Computed values

A defect pair of an interstitial H atom and a S atom occupying an As lattice site (H_i–S_As) in CuAu-I ordered InGaAs2 (No. 115) (In and Ga in alternate (001) planes (the real alloy is mostly random), charge 0, Cs symmetry) was studied in RPBE at r2SCAN's lattice, where its bond length H-Ga (at the defect, 64-site cell, one k-point) equals 1.630 Å and its bond length S-Ga (at the defect, 64-site cell, one k-point) equals 2.383 Å.